Simulation summary

Within r²SCAN+U+rVV10, FeWCl6 [P-31m] (remark: the magnetic order is undecided) is found to have a highest magnetic moment on any atom of 3.67 μ_B, a net magnetization of 0.00 T and a ferromagnetic stabilization energy relative to the lowest competing magnetic order of -49 meV per magnetic atom.
KCu2Cl4F [P-1] was studied in DFT-r2SCAN, where its highest magnetic moment on any atom equals 0.61 μ_B, its net magnetization equals 0.00 T and its ferromagnetic stabilization energy relative to the lowest competing magnetic order equals -6 meV per magnetic atom.